Computed values

Calculations on Cu10MgO2(PO4)6 (space group P-1) with HSE yield a maximum absolute local magnetic moment on Cu (atomic-sphere integration) of 0.77 μB.
Calculations on Ca2NbWO6 (calcium niobium tungsten oxide) (space group P2_1/c) with HSE yield a maximum absolute local magnetic moment on W (atomic-sphere integration) of 1.30 μB.
Calculations on NiPS4 (space group C2/m) with HSE yield a maximum absolute local magnetic moment on Ni (atomic-sphere integration) of 1.00 μB.
With HSE, we obtain for CsNiO2 (cesium nickel oxide) (space group C2/c) a maximum absolute local magnetic moment on Ni (atomic-sphere integration) of 0.80 μB and a maximum absolute local magnetic moment on O (atomic-sphere integration) of 0.13 μB.
With HSE, we obtain for Na2HgNiF7 (space group Imma) a maximum absolute local magnetic moment on Ni (atomic-sphere integration) of 0.85 μB.
With HSE, we obtain for NaZn(CO3)2 (space group R-3) a maximum absolute local magnetic moment on O (atomic-sphere integration) of 0.11 μB.
Calculations on CsCuRhBr6 (cesium copper rhodium bromide) (space group C2) with HSE yield a maximum absolute local magnetic moment on Cu (atomic-sphere integration) of 0.61 μB.
Calculations on K2MnP2O7 (space group P21/c) with HSE yield a maximum absolute local magnetic moment on Mn (atomic-sphere integration) of 4.30 μB.
Calculations on Li3Fe3O8 (space group C2/m) with HSE yield a maximum absolute local magnetic moment on Fe (atomic-sphere integration) of 3.31 μB and a maximum absolute local magnetic moment on O (atomic-sphere integration) of 0.25 μB.
Calculations on herbertsmithite (Cu3Zn(OH)6Cl2) with HSE yield a maximum absolute local magnetic moment on Cu (atomic-sphere integration) of 0.77 μB.
With HSE, we obtain for K3Mo2Br9 (potassium molybdenum bromide) (space group P6_3/m) a maximum absolute local magnetic moment on Mo (atomic-sphere integration) of 2.14 μB.
With HSE, we obtain for Li4CrVO6 (lithium chromium vanadium oxide) (space group C2) a maximum absolute local magnetic moment on Cr (atomic-sphere integration) of 2.41 μB.
With HSE, we obtain for BaMn2CmO6 (space group P4/mmm) a max abs(m_Cm) within atomic spheres of 6.67 μB and a maximum absolute local magnetic moment on Mn (atomic-sphere integration) of 3.12 μB.
Calculations on Fe9O10 (iron oxide) (space group P-1) with HSE yield a maximum absolute local magnetic moment on Fe (atomic-sphere integration) of 3.96 μB and a maximum absolute local magnetic moment on O (atomic-sphere integration) of 0.15 μB.
Calculations on CrTa2O5N (space group P2_1) with HSE yield a maximum absolute local magnetic moment on Cr (atomic-sphere integration) of 2.46 μB.
Calculations on Cu6ZnO8 (copper zinc oxide) (space group Fm-3m) with HSE yield a maximum absolute local magnetic moment on Cu (atomic-sphere integration) of 0.69 μB.